Calculated properties

r²SCAN predicts that interstitial oxygen near the 4H-SiC(11-20)/SiO2 interface (interface 1, 0.6 Å into a-SiO2, charge +2: bonded to 2 Si, charge -2: bonded to 2 Si, EF at VBM of 4H-SiC, against gas-phase O2 molecules) (remark: one site in one model; its rebonding leaves an atom further out short of a bond; not converged with the cell's size; its depth differs with its charge; not checked against measurements) has a defect formation energy E_f for q = -2 of 2.22 eV. RPBE//rev-vdW-DF2 predicts that MoF6* ⟶ MoF5* + F* on a 14.8 nm⁻² F-precovered, Si-terminated Mo3Si(110) surface (1.35 nm² of surface per periodic cell) (remark: the surface itself rearranges; the layer has a lower arrangement that the search missed; the saddle has no imaginary mode on a rigid slab; the layer rearranges into a higher form than its reference, and a lower one may exist; may include a further rebuilding of the surface; the reactant is unbound in this method, so this means little) has an activation energy from the adsorbed reactant of 0.69 eV. r2SCAN+rVV10 predicts that a (010)-oriented freestanding β-Ga2O3 (C2/m) film 7 cation layers thick (indices in the a, b, c = 12.2, 3.0, 5.8 Å setting, adsorbate-free) (remark: not checked against measurements) has a surface stress along the 5.81 Å cell edge (tensile positive) of -0.16 N/m, a tension-positive surface stress at right angles to the cell's 5.81 Å side of 2.54 N/m and an absolute shear surface stress along the 5.81 Å lattice vector of 0.53 N/m. r2SCAN with half a core hole predicts that an O atom (neighbours Ga at 1.79 Å (which has 4 O), In at 2.15 Å (6 O), In at 2.16 Å (6 O); 3.67 Å from the defect) at an O vacancy (charge 0; the missing O was bonded to 1 In and 2 Zn; nearest metals In at 1.2 Å, Zn at 2.3 Å, Zn at 2.4 Å, In at 3.0 Å and Zn at 3.1 Å) in amorphous oxide with a metal composition of In:Ga:Zn = 2:1:3 (broadening of 1 eV, energy axis shifted so the ZnO peak matches experiment) (remark: not checked against measurements; a learned potential made the glass; includes a lasting rearrangement of the glass) has an O K-edge XANES peak height (absolute cross section, peak 1 of 2) of 1.04 Mb and a peak absorption cross section at the oxygen K edge (2nd peak out of 2) of 1.04 Mb.